{"formula": "MoO3", "sg": "P1", "case": "neutral Mo vacancy (site 2 of 4), 32-atom cell, Mo-rich", "xc": "AM05", "remark": "doubtful: it includes the strain energy of another functional's geometry", "formation enthalpy [eV]": 10.30}